At the DFT-r2SCAN level, rutile-type ZnF2 (temperature: 300) shows a κL along the highest-κ direction at 300 K (r2SCAN, BTE) of 9.19 W/m·K, an average lattice thermal conductivity κL at 300 K without isotope scattering (Boltzmann transport equation, r2SCAN) of 7.79 W/m·K, a 4-phonon to total scattering rate ratio for heat-carrying modes (phonon BTE, r2SCAN, 300 K) of 13.0 %, a r2SCAN BTE mean free path Λ50 at 50% thermal conductivity accumulation at 300 K of 11.8 nm, a lattice thermal conductivity along the a axis at 300 K from the Boltzmann transport equation with r2SCAN of 6.96 W/m·K and a b-axis κl at T = 300 K obtained by solving the BTE with the r²SCAN functional of 6.96 W/m·K.

At the DFT-r2SCAN level, ScSeS [#2] shows a κL along the highest-κ direction at 300 K (r2SCAN, BTE) of 3.24 W/m·K.

At the DFT-r2SCAN level, YSi3O [#164] (temperature: 300) shows a κL along the highest-κ direction at 300 K (r2SCAN, BTE) of 27.42 W/m·K, an average lattice thermal conductivity κL at 300 K without isotope scattering (Boltzmann transport equation, r2SCAN) of 22.23 W/m·K, a 4-phonon to total scattering rate ratio for heat-carrying modes (phonon BTE, r2SCAN, 300 K) of 3.9 %, a r2SCAN BTE mean free path Λ50 at 50% thermal conductivity accumulation at 300 K of 46.8 nm, a lattice thermal conductivity along the a axis at 300 K from the Boltzmann transport equation with r2SCAN of 27.42 W/m·K and a b-axis κl at T = 300 K obtained by solving the BTE with the r²SCAN functional of 27.42 W/m·K.

At the DFT-r2SCAN level, LaBi3Ge3Se9S3 [#161] shows a κL along the highest-κ direction at 300 K (r2SCAN, BTE) of 0.40 W/m·K.